Compound  Symmetry  System  experimental value  Theory  Remark  Result
Ti3SnO8  P2  Cl substituting for O (site 2 of 4), 1 in 32  -  DFT-HSE06  -  theoretical widest band gap in the vicinity of the Fermi level 3.767 eV; theoretical E_gap (HOMO-LUMO) 0.000 eV
Cd3ZnSSe3  Amm2  neutral Se-site vacancy (VSe) (next to 3 Cd and 1 Zn), 32 atoms per supercell  -  DFT-HSE06  -  theoretical widest band gap in the vicinity of the Fermi level 2.238 eV; theoretical E_gap (HOMO-LUMO) 2.238 eV
K-Li-Ac-Bi compound KLi2AcBi2  P-3m1  -  -  DFT-HSE06  -  theoretical widest band gap in the vicinity of the Fermi level 1.063 eV; theoretical E_gap (HOMO-LUMO) 1.063 eV
wadsleyite (Mg2SiO4)  Imma  As replacing Si (AsSi), 1-in-4 replacement  undoped Mg2SiO4 (forsterite, Pnma): optical gap 7.5 eV (single crystal, onset of absorption, possibly excitonic, band gap may be higher, optical transmission)  sX-LDA  doubtful  theoretical widest band gap in the vicinity of the Fermi level 2.119 eV
Rb3NaW2O8  P-3m1  Ta substituting for W, 1 in 6  -  LC-ωPBE  doubtful: the run may have ended in a false, metastable or unconverged electronic or spin state  theoretical widest band gap in the vicinity of the Fermi level 7.636 eV; theoretical E_gap (HOMO-LUMO) 0.000 eV; largest local magnetic moment (spin contribution) 0.448 μ_B
InAl3As2Sb2  P-4m2  neutral Al-site vacancy (VAl) (next to 2 As and 2 Sb), 32 atoms per supercell  -  DFT-HSE06  -  theoretical widest band gap in the vicinity of the Fermi level 0.955 eV; theoretical E_gap (HOMO-LUMO) 0.000 eV
Ga7N2P2As3  P1  S replacing N (SN) (site 2 of 2), 1-in-4 replacement  -  r2SCAN+D3(BJ)-ATM  -  theoretical widest band gap in the vicinity of the Fermi level 0.709 eV; theoretical E_gap (HOMO-LUMO) 0.000 eV
Hg5O4Br2  Ibam  -  -  r2SCAN+D4  -  theoretical widest band gap in the vicinity of the Fermi level 0.393 eV; theoretical E_gap (HOMO-LUMO) 0.393 eV